Pt2AgSe4 (I4_1/amd), iridium on the platinum site, 1 of 8 replaced by HSE06 -> density of states N(E) averaged over approximately EF ± 0.4 eV 0.371 states/eV per atom
Ni3In4(110) slab (C2/m), 7.8-Å-thick slab by r²SCAN+rVV10 (remark: doubtful) -> density of states N(E) averaged over approximately EF ± 0.2 eV 0.672 states/eV per atom
RbKLu2P2O (I4mm) by GGA-PBEsol -> atomic volume 24.1 Å^3/atom
PdAg5 (Cmmm), cobalt on the palladium site, 1 of 6 replaced by r²SCAN -> density of states N(E) averaged over approximately EF ± 0.4 eV 0.275 states/eV per atom, near-EF spin polarization -2.61 %, total spin magnetic moment of the cell 2.02 μB, highest spin magnetic moment among all atomic sites 2.049 μB
YScGa(100) slab (P4/nmm), 8.5-Å-thick slab by PET-MAD-S 1.6 (machine-learned potential) -> surface energy per unit area 1.26 J/m^2
Au2Ag3(100) slab (Fdd2), 9.7-Å-thick slab by MS-PBEl -> workfunction 4.64 eV
Na3Ba3PBi2(10-10) slab (P-62m), 7.2-Å-thick slab by r²SCAN -> CBM depth below vacuum 2.63 eV
Ca3InGa(001) slab (Cmcm), 7.9-Å-thick slab by GGA-PBEsol -> surface energy per unit area 0.69 J/m^2
Sc3Cu2Ga9 (C2/m) by HISS -> density of states N(E) averaged over approximately EF ± 0.4 eV 0.270 states/eV per atom
Mn5Co (Cmmm) by SevenNet-l3i5 (machine-learned potential) (remark: without LO-TO splitting) -> ω_max(Γ) 321 1/cm
magnesium orthogermanate (Fd-3m), beryllium on the magnesium site, 1 of 8 replaced by HSE06 -> theoretical largest spacing between adjacent energy levels near the Fermi level 4.763 eV, theoretical highest occupied to lowest unoccupied eigenvalue gap 4.763 eV; vs experimental value: Mg2GeO4 (spinel, Fd-3m): optical gap 5.1 eV (film, spectroscopic ellipsometry)
Nb10LiGa7 (Cm), two solute atoms far from each other by HSE06 -> density of states N(E) averaged over approximately EF ± 0.4 eV 0.396 states/eV per atom
Zr3Se2(100) slab (I4/mmm), 3.7-Å-thick slab by GGA-PBEsol -> workfunction 3.46 eV
ZrPd2Ag (P4/mmm), neutral zirconium-on-palladium antisite, 32-atom simulation cell, with respect to the elemental phases by PET-MAD-S 1.6 (machine-learned potential) -> ΔEf 1.65 eV
B1 zirconium carbide by HSE03 -> density of states N(E) averaged over approximately EF ± 0.4 eV 0.117 states/eV per atom
BaMg2As2(100) slab (I4/mmm), 17.2-Å-thick slab by PET-OMat-S (machine-learned potential) -> surface energy per unit area 0.78 J/m^2
AlSiP3(001) slab (Pnma), 12.1-Å-thick slab by LDA (remark: doubtful: it includes the strain energy of another functional's geometry) -> surface energy per unit area 0.89 J/m^2
RaAs2O6(10-11) slab (P-31m), 10.4-Å-thick slab by rMS-RPBEl -> CBM depth below vacuum 2.93 eV
CaGe3(101) slab (I4/mmm), 12.6-Å-thick slab by vdW-DF3-opt1 -> density of states N(E) averaged over approximately EF ± 0.2 eV 0.427 states/eV per atom
Fr2Na3Br5(010) slab (C2/m), 4.7-Å-thick slab by HSE06 -> theoretical bandgap energy 4.92 eV
Fr2MoOCl5(100) slab (I4mm), 3.6-Å-thick slab by HSE06 -> CBM depth below vacuum 3.65 eV
W8Mo (I4/mmm) by EAM (force field) (remark: without LO-TO splitting) -> ω_max(Γ) 234 1/cm
hexagonal delafossite ScCuO2, cerium on the scandium site, 1 of 8 replaced by GGA-PBEsol -> total spin magnetic moment of the cell 0.989 μB, highest spin magnetic moment among all atomic sites 0.683 μB
NbVO5 (P2_1/m) by HSE06 -> unit cell dimension a 4.079 Å, unit-cell parameter b 3.691 Å, c-axis length 12.20 Å, calculated density 4.050 g cm⁻³, average nearest-neighbor distance ⟨dNN⟩ 1.747 Å, conventional unit-cell parameter β 90.55 deg
FrTl2Cl3 (I4/mmm) by rev-vdW-DF2 -> orientationally averaged effective hole mass (harmonic average) 0.879 m₀
SnMoSe4, 2D slab by HISS -> workfunction 5.89 eV
MgCdZnSe3 (Imm2), (010) surface, 6.2 Å film by PBEsol+D3 -> ionization potential 5.72 eV
Mg2SnZnO4 (Pm), bismuth on the tin site, 1 of 4 replaced by r²SCAN -> unit cell dimension a 5.595 Å, unit-cell parameter b 3.269 Å, c-axis length 5.909 Å, mean dopant–neighbour distance over the 4 closest atoms 2.326 Å, relative change in volume per atom 0.427 %
IrIn2O6 (Pnnm), neutral F interstitial, 36-atom cell, from the pure elements by GGA-PBEsol -> ΔEf -0.44 eV
LaCuCoP2(100) slab (I-4m2), 5.9-Å-thick slab by GGA-PBEsol -> surface energy per unit area 1.44 J/m^2
Na5Li3 (Im-3m) by WC -> density of states N(E) averaged over approximately EF ± 0.4 eV 0.445 states/eV per atom, highest zone-center phonon frequency of the computed cell 214.0 1/cm, mixing energy relative to Na and Li in the Im-3m structure 40.68 meV/atom
Cu3ScIn2O6 (C2/m) by LAK (remark: doubtful: it includes the strain energy of another functional's geometry) -> formation enthalpy -1.90 eV atom⁻¹